Computed values

LAK on r²SCAN geometries run on melt-quenched amorphous InGaZnO4 (quench rate 3 K/ps), In atom (neighbours O at 2.10, 2.15, 2.15, 2.15, 2.21 and 2.52 Å; nearest metal Zn at 2.92 Å; 3.08 Å from the defect) at interstitial H (charge 0; as H on metal; nearest metals Zn at 1.8 Å, Zn at 2.1 Å, In at 2.6 Å, Zn at 2.8 Å and In at 3.1 Å) (remark: a learned potential made the glass; the structure isn't a minimum in HSE06; this form is never the stable one in HSE06) finished: s-like net spin within the atom's PAW radius = -0.001 electrons, p contribution to the atom's net spin in its projector augmented-wave (PAW) sphere = -0.001 electrons, net spin of d character in the atom's projector augmented-wave sphere = 0.000 electrons